{"compound": "c-[CCCHCHCHCH]* → CCHCHCHCHC* on Rh(111)", "method": "harmonic transition-state theory on r2SCAN+rVV10//rev-vdW-DF2", "remark": "the same calculation in rev-vdW-DF2 missed its lab check on barriers; the barrier may be too low, as DFT didn't follow the whole path; the slab's lower magnetic state isn't used", "log₁₀ of the forward rate constant k_f (s⁻¹) at 200 °C": 5.4, "log₁₀ of the forward rate constant k_f (s⁻¹) at 300 °C": 6.8, "log₁₀ of the forward rate constant k_f (s⁻¹) at 400 °C": 7.8, "log10 k_b(300 °C) in s⁻¹, backward reaction": 0.8}
{"compound": "reaction MoH2Cp2* → MoH2(Cp)* + (Cp)* on Mo(110) precovered with 11.4 H per nm²", "system": "slab area 1.75 × 10⁻¹⁴ cm² per cell", "method": "harmonic transition-state theory on r2SCAN+rVV10//rev-vdW-DF2", "remark": "the same calculation in rev-vdW-DF2 missed its lab check on clean surfaces' barriers; an adsorbed state may be short-lived; may be too fast, as any rise to the separated fragments isn't counted", "log₁₀ of the forward rate constant k_f (s⁻¹) at 200 °C": 12.0, "log₁₀ of the forward rate constant k_f (s⁻¹) at 300 °C": 12.1, "log₁₀ of the forward rate constant k_f (s⁻¹) at 400 °C": 12.1}